Simulation summary

Crystal	System	Functional	Remark	Impurity segregation energy with respect to a substitutional lattice site in bulk RuAl (negative if bound) [eV]
S on an Al site at the Σ7 (321)[$\bar{1}$11] symmetric tilt grain boundary of CsCl-structured RuAl	one Al atom replaced by solute per 1.00 nm² of GB, 1.3 Å from the boundary plane	DFT (r2SCAN)	not checked against measurements	-0.38